Calculated properties

Li3Sc3Nb2C4 (space group P-3m1); PBEsol; V/N: 15.3 A^3/atom